Calculated properties

Hf5Fe4Au intermetallic (No. 123); GGA-PBEsol; theoretical E_gap: 0.00 eV
In8AsPS4 (Amm2); vdW-DF-C09; theoretical E_gap: 0.00 eV